Calculated properties

| Compound | Symmetry | System | Theory | Remark | Result | lab value |
|---|---|---|---|---|---|---|
| (001) FePt2 surface | I4/mmm | thickness t = 22.6 Å | HSE06 | doubtful: it includes the strain energy of another functional's geometry | surface energy 1.5 J/m2 | - |
| Mg2Sc3MnS8 | R-3m | - | HSE12s | - | largest spin moment on one atom 4.318 μB | - |
| (111) Sc6Si2C surface | Fm-3m | thickness t = 20.0 Å | PBEsol | - | density of states within about 0.2 eV of the Fermi level 1.046 states/eV per atom | - |
| Co7NiB8 | Pm | v_B (q = 0) center (site 4 of 8), calculated in a cell of 32 atoms | PBEsol | - | density of states within about 0.4 eV of the Fermi level 0.542 states/eV per atom | - |
| Mg5LaY2 | I4/mmm | (100) surface, 7.9 Å film | r2SCAN | - | surface energy 1.0 J/m2 | - |
| Sn2Se3 | Pnma | (010) surface, 4.0 Å film | PBEsol | - | theoretical smallest direct gap 1.692 eV | - |
| Sr2CrN3 | P-1 | (001) surface, 6.0 Å film | r2SCAN+rVV10 | - | surface energy 1.1 J/m2 | - |
| BaCoSi2 | Pmmn | Y_Ba center, substituted fraction x = 1/8 | optB88-vdW | doubtful: it includes the strain energy of another functional's geometry | substitution energy 0.0 eV | - |
| Sc2VInN | P4/mmm | - | HSE06 | - | density of states within about 0.4 eV of the Fermi level 0.320 states/eV per atom; spin polarisation near the Fermi level 44.76 %; largest spin moment on one atom 1.986 μB | - |
| CsCuF3 | I4/mcm | - | TASK | - | density of states within about 0.4 eV of the Fermi level 0.228 states/eV per atom | - |
| Cu2AlBSe4 | I-4 | Ge_B center, substituted fraction x = 1/4 | GAM | - | substitution energy 0.0 eV | - |
| (010) Ni5Ge surface | Cmmm | thickness t = 5.2 Å | PBEsol | - | density of states within about 0.2 eV of the Fermi level 1.235 states/eV per atom; spin polarisation near the Fermi level -41.13 %; largest spin moment on one atom 0.377 μB | - |
| ZrS2 | Fd-3m | (001) surface, 5.1 Å film | LDA | doubtful: it includes the strain energy of another functional's geometry | surface energy 0.7 J/m2 | - |
| Ba2Ag2NiO2Se2 | I4/mmm | Sb_Se center, substituted fraction x = 1/8 | r2SCAN+rVV10 | doubtful: the cells may be in different spin or electronic states, so their differences needn't come from the stated change | net spin moment of the cell 6.064 μB | - |
| La4PoTe3 | Pm-3m | - | AM05+SOC | - | density of states within about 0.4 eV of the Fermi level 0.729 states/eV per atom | - |
| ZrAu2 | I4/mmm | - | r2SCAN | - | lattice constant a 3.576 Å; lattice constant c 8.794 Å; density 14.33 g/cm³; mean distance to the nearest neighbour 2.911 Å; shortest distance between two atoms 2.908 Å | a = 3.53 Å (MoSi2 type) |